Computed values

With r2SCAN, with independent particles, we obtain for TaGeAs (space group P4/nmm) a film extinction coefficient at 365 nm of 2.68 and a film RI at 365 nm of 4.05.

Calculations on AgTaTe₂ (space group P6₃mc) with r2SCAN+rVV10, with independent particles yield a film extinction coefficient at 365 nm of 1.37 and a film RI at 365 nm of 3.53.

Calculations on NiPt₃O₆ (space group Pbam) with r2SCAN+U with the gap of HSE06, with independent particles yield a film extinction coefficient at 365 nm of 1.29 and a film RI at 365 nm of 3.47.

With r2SCAN, with independent particles, we obtain for TaW3C4 (space group P-6m2) a film extinction coefficient at 365 nm of 2.17 and a film RI at 365 nm of 4.12.

Calculations on LuHf₃NiRh₃Bi₄ (space group R3m) with r2SCAN with the gap of HSE06, with independent particles yield a film extinction coefficient at 365 nm of 2.54 and a film RI at 365 nm of 3.76.

Calculations on Nb₈V₂Tc₄O₇ (space group P4/mmm) with r2SCAN, with independent particles yield a film extinction coefficient at 365 nm of 3.08 and a film RI at 365 nm of 2.98.

Calculations on MoGeSi (space group I4mm) with r2SCAN, with independent particles yield a film extinction coefficient at 365 nm of 3.17 and a film RI at 365 nm of 4.99.

With r2SCAN+rVV10 with the gap of HSE06, with independent particles, we obtain for chalcopyrite CdSiAs₂ (space group I4̄2d) a film extinction coefficient at 365 nm of 1.80 and a film RI at 365 nm of 3.83.

Calculations on Li₂Ga₂Nb₂O₉ (space group P3̄c1) with r2SCAN with the gap of HSE06, with independent particles yield a film extinction coefficient at 365 nm of 0.00 and a film RI at 365 nm of 2.29.

Calculations on Ti₂O₂Te (space group C2) with r2SCAN+U, with independent particles yield a film extinction coefficient at 365 nm of 1.04 and a film RI at 365 nm of 2.73.

Calculations on Re4Os2Ir (space group P21/m) with r2SCAN, with independent particles yield a film extinction coefficient at 365 nm of 3.97.

With r2SCAN with the gap of HSE06, with independent particles, we obtain for Ca₃Mg₂Al₄Si₄As₂ (space group C2/m) a film extinction coefficient at 365 nm of 2.60 and a film RI at 365 nm of 4.04.

Calculations on Hf₂TiIr₃Bi₂Sb (space group I4̄m2) with r2SCAN with the gap of HSE06, with independent particles yield a film extinction coefficient at 365 nm of 2.62 and a film RI at 365 nm of 4.12.

Calculations on Ca3LaIn4 (space group R-3m) with r2SCAN, with independent particles yield a film extinction coefficient at 365 nm of 2.50 and a film RI at 365 nm of 1.25.

With r2SCAN, with independent particles, we obtain for W₄Cu₂Ga₇Al₂Ge (space group P4̄2m) a film extinction coefficient at 365 nm of 2.75 and a film RI at 365 nm of 3.90.

With r2SCAN, with independent particles, we obtain for MnB4 (space group P42/nmc) a film extinction coefficient at 365 nm of 2.02 and a film RI at 365 nm of 4.67.

Calculations on Mg5Ag2Sb4 (space group P-42m) with r2SCAN with the gap of HSE06, with independent particles yield a film extinction coefficient at 365 nm of 2.65 and a film RI at 365 nm of 4.51.

Calculations on Re₈CuAl₅ (space group P4mm) with r2SCAN, with independent particles yield a film extinction coefficient at 365 nm of 3.14 and a film RI at 365 nm of 4.12.

With r2SCAN with the gap of HSE06, with independent particles, we obtain for Ag₃Ge₅P₆ (space group I4̄3m) a film extinction coefficient at 365 nm of 2.35 and a film RI at 365 nm of 4.27.

With r2SCAN, with independent particles, we obtain for Sc₅MgOs₄ (space group P4/m) a film extinction coefficient at 365 nm of 2.72 and a film RI at 365 nm of 3.37.

Calculations on arsenopyrite-type FeAsSe with r2SCAN+rVV10 with the gap of HSE06, with independent particles yield a film extinction coefficient at 365 nm of 2.22 and a film RI at 365 nm of 4.90.

With r2SCAN+rVV10 with the gap of HSE06, with independent particles, we obtain for Sb₄TeSe₅ (space group P2₁/m) a film extinction coefficient at 365 nm of 3.41 and a film RI at 365 nm of 3.31.

Calculations on Ge₃TeSe₂ (space group P3̄m1) with r2SCAN+rVV10, with independent particles yield a film extinction coefficient at 365 nm of 2.73 and a film RI at 365 nm of 3.61.

With r2SCAN with the gap of HSE06, with independent particles, we obtain for CaBeAlSiAs (space group P3m1) a film extinction coefficient at 365 nm of 1.66 and a film RI at 365 nm of 4.29.

With r2SCAN, with independent particles, we obtain for TiW₂Re (space group Pmma) a film extinction coefficient at 365 nm of 2.93 and a film RI at 365 nm of 3.66.

Calculations on SrRh2Si2 (space group I4/mmm) with r2SCAN, with independent particles yield a film extinction coefficient at 365 nm of 2.51 and a film RI at 365 nm of 2.13.

With r2SCAN with the gap of HSE06, with independent particles, we obtain for RhSbSe (space group P2₁3) a film extinction coefficient at 365 nm of 2.77 and a film RI at 365 nm of 3.60.

Calculations on Y₃Ta₃OsIr₄PtSb₆ (space group Pmm2) with r2SCAN with the gap of HSE06, with independent particles yield a film extinction coefficient at 365 nm of 2.58 and a film RI at 365 nm of 3.97.

With r2SCAN with the gap of HSE06, with independent particles, we obtain for Ag₃SnGe₃SiP₆ (space group I222) a film extinction coefficient at 365 nm of 2.32 and a film RI at 365 nm of 4.18.

With r2SCAN+U with the gap of HSE06, with independent particles, we obtain for T′-La₂CuO₄ (space group I4/mmm) a film extinction coefficient at 365 nm of 0.60 and a film RI at 365 nm of 2.49.

With r2SCAN+U with the gap of HSE06, with independent particles, we obtain for RhIrWO₆ (space group P321) a film extinction coefficient at 365 nm of 1.83 and a film RI at 365 nm of 3.44.

Calculations on RhSiSe (space group Pbca) with r2SCAN+rVV10 with the gap of HSE06, with independent particles yield a film extinction coefficient at 365 nm of 1.68 and a film RI at 365 nm of 4.25.